Computed values

formula, symmetry, theory, result
monoclinic Cr2TiS4, C2/m, r2SCAN+SOC, m_orb(Cr) for M ∥ [0.01 0 1] -0.015 μ_B; m_orb(Ti) for M ∥ [0.01 0 1] -0.011 μ_B; Cr orbital magnetic moment (spin quantization axis along b) -0.015 μ_B
tetragonal ordered CoGa0.5Al0.5, P4/mmm, r2SCAN+SOC, m_orb(Co) for M ∥ c 0.027 μ_B; Co orbital magnetic moment (spin quantization axis along a) 0.035 μ_B
orthorhombic TiCrCo, Imma, r2SCAN+SOC, m_orb(Cr) for M ∥ [−0.94 1 0] -0.008 μ_B; m_orb(Co) for M ∥ [−0.94 1 0] 0.037 μ_B
tetragonal Ca2TiPd3As4, P-4m2, r2SCAN+SOC, Ti orbital magnetic moment (spin quantization axis along a) -0.009 μ_B
Ni5Pt4Cu4, I4/m, r2SCAN+SOC, m_orb(Pt) for M ∥ c 0.068 μ_B; Pt orbital magnetic moment (spin quantization axis along a) 0.072 μ_B
monoclinic MnNbS4, P2/m, r2SCAN+SOC, m_orb(Nb) for M ∥ [1 0 0.64] -0.007 μ_B
triclinic BaMn2(P2O7)2, P-1, r2SCAN+SOC, m_orb(Mn) for M ∥ [0.14 1 −0.01] -0.004 μ_B
orthorhombic CrFe5Rh6, Immm, r2SCAN+SOC, m_orb(Cr) for M ∥ c 0.005 μ_B; Cr orbital magnetic moment (spin quantization axis along a) 0.010 μ_B
FePt9Al2, P4/mmm, r2SCAN+SOC, Fe orbital magnetic moment (spin quantization axis along a) 0.049 μ_B; Fe orbital magnetic moment (spin quantization axis along b) 0.057 μ_B
tetragonal HfMnIn5, P4/mmm, r2SCAN+SOC, m_orb(Mn) for M ∥ c 0.012 μ_B; Mn orbital magnetic moment (spin quantization axis along a) 0.040 μ_B
tetragonal Sc3FeAu2, P4/mmm, r2SCAN+SOC, Fe orbital magnetic moment (spin quantization axis along a) 0.060 μ_B
orthorhombic Sc3CoCu, Fmmm, r2SCAN+SOC, m_orb(Co) for M ∥ c 0.019 μ_B; Co orbital magnetic moment (spin quantization axis along b) 0.017 μ_B
hexagonal Co2SbTe, P-6m2, r2SCAN+SOC, m_orb(Sb) for M ∥ c 0.015 μ_B; m_orb(Te) for M ∥ c 0.012 μ_B; Sb orbital magnetic moment (spin quantization axis along a) 0.006 μ_B; Te orbital magnetic moment (spin quantization axis along a) 0.012 μ_B
rhombohedral Sr2NiRh, R3m, r2SCAN+SOC, m_orb(Rh) for M ∥ c 0.014 μ_B; Rh orbital magnetic moment (spin quantization axis along a) 0.025 μ_B
LaMn4Si2, Cmmm, r2SCAN+SOC, m_orb(La) for M ∥ c -0.010 μ_B; La orbital magnetic moment (spin quantization axis along a) -0.010 μ_B
MnNi9Zn2, P4/mmm, r2SCAN+SOC, m_orb(Mn) for M ∥ c 0.014 μ_B; Mn orbital magnetic moment (spin quantization axis along a) 0.014 μ_B
MoCr2PtN, P4/mmm, r2SCAN+SOC, Cr orbital magnetic moment (spin quantization axis along a) 0.016 μ_B
monoclinic Mn2HfSe6, C2/m, r2SCAN+SOC, Mn orbital magnetic moment (spin quantization axis along b) 0.029 μ_B
orthorhombic Fe4AlGe, Pmc21, r2SCAN+SOC, Al orbital magnetic moment (spin quantization axis along b) -0.001 μ_B; Al orbital magnetic moment (spin quantization axis along a) -0.002 μ_B
orthorhombic Ca2MnFeO5, Pnma, r2SCAN+SOC, Fe orbital magnetic moment (spin quantization axis along b) 0.017 μ_B; Mn orbital magnetic moment (spin quantization axis along a) -0.002 μ_B; Fe orbital magnetic moment (spin quantization axis along a) 0.018 μ_B
rhombohedral Zr2Co3Ru, R-3m, r2SCAN+SOC, m_orb(Zr) for M ∥ c -0.022 μ_B; m_orb(Ru) for M ∥ c 0.038 μ_B; Zr orbital magnetic moment (spin quantization axis along a) -0.023 μ_B; Ru orbital magnetic moment (spin quantization axis along a) 0.027 μ_B
tetragonal MnCo2PtN, P4/mmm, r2SCAN+SOC, m_orb(Mn) for M ∥ c 0.015 μ_B; Mn orbital magnetic moment (spin quantization axis along a) 0.011 μ_B; Co orbital magnetic moment (spin quantization axis along a) 0.050 μ_B
monoclinic Rb2K2RhO4, C2/m, r2SCAN+SOC, m_orb(Rh) for M ∥ [1 −0.01 −0.80] -0.001 μ_B; m_orb(O) for M ∥ [1 −0.01 −0.80] 0.010 μ_B; m_orb(Rh) for M ∥ [−0.41 1 −0.83] 0.088 μ_B; m_orb(O) for M ∥ [−0.41 1 −0.83] 0.001 μ_B
MgCo4P2, P42/mnm, r2SCAN+SOC, m_orb(Co) for M ∥ c 0.030 μ_B; Co orbital magnetic moment (spin quantization axis along a) 0.029 μ_B